Formula & Symmetry & Functional & Calculated minimum direct energy gap [eV] & Calculated SOC-corrected band gap [eV] & Calculated smallest direct gap including spin–orbit coupling (SOC) [eV] \\
\hline
trigonal Bi$_3$SCl$_7$ & P3m1 & DFT-HSE06 & 3.61 & 2.58 & 2.85 \\